First-principles data

transition-state theory on rev-vdW-DF2//r2SCAN+rVV10 run on a-SiO2 slab with 4.1 surface OH per nm², reaction O-H* + RuCp2 → O-Ru(C5H5)* + CpH (RuCp2 = bis(cyclopentadienyl)ruthenium) at a full inhibitor layer of trimethoxy(propyl)silane (bound by Si(nPr)(OMe)3 + H* → SiC5H13O2* + CH4O; 2.8 per nm²), less one molecule per cell,, 1.45 nm² periodic slab, gas held at 10 Pa (remark: not checked against measurements; one patch of a glass that a learned potential made; the slab has a lower form; with estimated vibrations) finished: log10 of the net rate per site in s⁻¹ at 150 °C, ignoring competing reactions = -24.1, log10 of the net rate per site in s⁻¹ at 250 °C, ignoring competing reactions = -19.6, log10 of the net rate per site in s⁻¹ at 350 °C, ignoring competing reactions = -16.6
transition-state theory on ωB97M-V//r2SCAN+rVV10 run on amorphous Si3N4 with 4.3 NH2 and 4.3 NH per nm², reaction N-H* + TiCl4 → N-TiCl3* + HCl at a full inhibitor layer of acetic acid (bound by AcOH + NH2* → C2H3O2* + NH3; 4.3 per nm²), less one molecule per cell,, 1.16 nm² cell, gas at 10 Pa (remark: not checked against measurements; its edge-sharing tetrahedra may be unusually reactive; one patch of a glass that a learned potential made; the slab has a lower form; with estimated vibrations) finished: log10 of the net rate per site in s⁻¹ at 150 °C, ignoring competing reactions = -3.5, log10 of the net rate per site in s⁻¹ at 250 °C, ignoring competing reactions = -0.4, log10 of the net rate per site in s⁻¹ at 350 °C, ignoring competing reactions = 1.1
transition-state theory on optB88-vdW//r2SCAN+rVV10 run on Ru (0001), bare, reaction [C4H9N]H* + Ru(EtCp)2 → [C4H9N]Ru(EtCp)* + EtCpH (Ru(EtCp)2 = bis(ethylcyclopentadienyl)ruthenium) at a full inhibitor layer of butylamine (bound by BuNH2 → C4H10N* + ½ H2; 2.5 per nm²), 1.57 nm² periodic slab, gas held at 10 Pa (remark: not checked against measurements; an unconfirmed saddle; the product can fall back, so it assumes a further step that takes 1 s; the separated products may be too high; with estimated vibrations) finished: log10 of the net rate per site in s⁻¹ at 150 °C, ignoring competing reactions = -21.7, log10 of the net rate per site in s⁻¹ at 250 °C, ignoring competing reactions = -18.4, log10 of the net rate per site in s⁻¹ at 350 °C, ignoring competing reactions = -15.2
transition-state theory on rev-vdW-DF2//r2SCAN+rVV10 run on a-HfO2 slab with 6.7 surface OH per nm², reaction O-H* + Hf(MeCp)2Me2 → O-Hf(MeCp)2Me* + CH4 (Hf(MeCp)2Me2 = dimethylbis(methylcyclopentadienyl)hafnium) at a full inhibitor layer of aniline (bound by aniline + OH* → C6H6N* + H2O; 4.2 per nm²), 1.19 nm² periodic slab, gas held at 10 Pa (remark: not checked against measurements; crowded by its periodic images; from a constrained structure, not a true saddle; one patch of a glass that a learned potential made; the final products' energy is unknown; with estimated vibrations) finished: log10 of the net rate per site in s⁻¹ at 150 °C, ignoring competing reactions = -58.0, log10 of the net rate per site in s⁻¹ at 250 °C, ignoring competing reactions = -47.5, log10 of the net rate per site in s⁻¹ at 350 °C, ignoring competing reactions = -40.4
transition-state theory on optB88-vdW//r2SCAN+rVV10 run on a-Al2O3 slab with 7.2 surface OH per nm², reaction C4H12NSi* + H2O → C4H13NOSi + H* at a full inhibitor layer of bis(dimethylamino)dimethylsilane (bound by SiMe2(NMe2)2 + H* → SiC4H12N* + C2H7N; 1.8 per nm²), 1.11 nm² periodic slab, gas held at 10 Pa (remark: r2SCAN+rVV10 missed its lab check on layers' densities and losses; a higher saddle may lie on the way; one patch of a glass that a learned potential made; the slab has a lower form; with estimated vibrations) finished: log10 of the net rate per site in s⁻¹ at 150 °C, ignoring competing reactions = -12.6, log10 of the net rate per site in s⁻¹ at 250 °C, ignoring competing reactions = -10.1, log10 of the net rate per site in s⁻¹ at 350 °C, ignoring competing reactions = -8.4, log10 of the net rate per site in s⁻¹ at 450 °C, ignoring competing reactions = -7.1
transition-state theory on optB88-vdW//r2SCAN+rVV10 run on clean TiN(100), reaction WF6 → WF6* (between the inhibitors) at a full inhibitor layer of acetylacetone (enol) (bound by Hacac → C5H7O2* + ½ H2; 3.4 per nm²), less one molecule per cell,, 1.78 nm² periodic slab, gas held at 10 Pa (remark: not checked against measurements; from a constrained structure, not a true saddle; its electronic state is in doubt; the adsorbed precursor is ionized, so this holds only at about one per cell; the product can fall back, so it assumes a further step that takes 1 s; the top may be a constrained point on the way into the layer; with estimated vibrations) finished: log10 of the net rate per site in s⁻¹ at 250 °C, ignoring competing reactions = 4.1, log10 of the net rate per site in s⁻¹ at 400 °C, ignoring competing reactions = 2.3, log10 of the net rate per site in s⁻¹ at 550 °C, ignoring competing reactions = -0.5
transition-state theory on r2SCAN+rVV10 run on Cu (111), bare, reaction [C5H4N]* + HfCp(NMe2)3 → NMe2* + [C5H4N]Hf(C5H5)(NMe2)2* (HfCp(NMe2)3 = (cyclopentadienyl)tris(dimethylamido)hafnium) at a full inhibitor layer of pyridine (bound by pyridine → C5H4N* + ½ H2; 4.7 per nm²), less one molecule per cell,, 1.48 nm² periodic slab, gas held at 10 Pa (remark: not checked against measurements; a surface atom is drawn up, over an unknown barrier; from a constrained structure, not a true saddle; the final products' energy is unknown; with estimated vibrations) finished: log10 of the net rate per site in s⁻¹ at 150 °C, ignoring competing reactions = -33.2, log10 of the net rate per site in s⁻¹ at 250 °C, ignoring competing reactions = -27.4, log10 of the net rate per site in s⁻¹ at 350 °C, ignoring competing reactions = -23.3
transition-state theory on rev-vdW-DF2//r2SCAN+rVV10 run on Mo (110), bare, reaction MoOCl4 → MoOCl3* + Cl* at a full inhibitor layer of bis(dimethylamino)dimethylsilane (bound by SiMe2(NMe2)2 → SiC6H17N2* + ½ H2; 2.0 per nm²), less one molecule per cell,, 1.54 nm² periodic slab, gas held at 10 Pa (remark: not checked against measurements; other bonds change too; with estimated vibrations) finished: log10 of the net rate per site in s⁻¹ at 250 °C, ignoring competing reactions = 4.2, log10 of the net rate per site in s⁻¹ at 400 °C, ignoring competing reactions = 4.1, log10 of the net rate per site in s⁻¹ at 550 °C, ignoring competing reactions = 4.0
transition-state theory on rev-vdW-DF2//r2SCAN+rVV10 run on Co (0001), bare, reaction HfCl4 → HfCl3* + Cl* at a full inhibitor layer of ethanol (bound by EtOH → C2H5O* + ½ H2; 5.4 per nm²), less one molecule per cell,, 1.47 nm² periodic slab, gas held at 10 Pa (remark: not checked against measurements; from a constrained structure, not a true saddle; the inhibitors move aside, over an unknown barrier; the product can fall back, so it assumes a further step that takes 1 s; the reference layer relaxed to a lower form; the top may be a constrained point on the way into the layer; with estimated vibrations) finished: log10 of the net rate per site in s⁻¹ at 150 °C, ignoring competing reactions = -2.8, log10 of the net rate per site in s⁻¹ at 250 °C, ignoring competing reactions = -2.1, log10 of the net rate per site in s⁻¹ at 350 °C, ignoring competing reactions = -2.5
transition-state theory on r2SCAN+rVV10 run on W (110), bare, reaction [C2H5O]* + Mo(CO)6 → [C2H5O]Mo(CO)5* + CO at a full inhibitor layer of ethanol (bound by EtOH → C2H5O* + ½ H2; 6.7 per nm²), less one molecule per cell,, 1.48 nm² periodic slab, gas held at 10 Pa (remark: not checked against measurements; from a constrained structure, not a true saddle; the final products' energy is unknown; the reference layer relaxed to a lower form; with estimated vibrations) finished: log10 of the net rate per site in s⁻¹ at 150 °C, ignoring competing reactions = -41.8, log10 of the net rate per site in s⁻¹ at 250 °C, ignoring competing reactions = -34.3, log10 of the net rate per site in s⁻¹ at 350 °C, ignoring competing reactions = -29.2